We ran RPBE ΔSCF on r2SCAN+rVV10 geometries on a surface Al atom (bonded to 8 Al, and to C of the adsorbate; 0.1 Å above the adsorbate-free surface's top heavy atom; one of 2 alike) beside reacted W(CO)6 (split into C6O5W (on Al) and O (on Al)) on clean (111) surface of aluminum (at a coverage of 0.91/nm²) (remark: its lab check passed, but had no case like this; other products may be lower) and found that its Al 2p3/2 BE (vs. EF, one-point calibration to experiment) is 72.49 eV and its Al 2p3/2 binding energy shift relative to the substrate peak is -0.15 eV.
When a surface Al atom (bonded to 5 O; 1.6 Å below the adsorbate-free surface's top heavy atom; one of 2 alike) beside intact adsorbed WOCl4 on bare α-Al2O3(0001) (coverage 0.73 per nm²) is calculated with r2SCAN ΔSCF on r2SCAN+rVV10 geometries (remark: its lab check passed, but had no case like this; partly dissociated, with a bond stretched by over 18%; its calibration, in a metal, may not carry over; at best metastable, as a reacted form is lower; a bond of the surface opens), the Al 2p3/2 core ionization energy (relative to the vacuum level of the surface with no adsorbate, calibrated using one experimental peak) is 78.70 eV.
When a surface Al atom (bonded to 3 N and F; 1.8 Å below the adsorbate-free surface's top heavy atom; one of 2 alike) beside intact adsorbed MeOH on AlN (0001) face with adsorbed fluorine (F/top-layer Al atomic ratio = 0.75) (at a coverage of 1.00/nm²) is calculated with r2SCAN ΔSCF on r2SCAN+rVV10 geometries (remark: its lab check passed, but had no case like this; the slab has an unscreened polarization field; the slab's own field lowers the top's lines by roughly 0.55 eV against the substrate's; its calibration, in a metal, may not carry over; a bond of the surface opens), the Al 2p3/2 core ionization energy (relative to the vacuum level of the surface with no adsorbate, calibrated using one experimental peak) is 81.05 eV.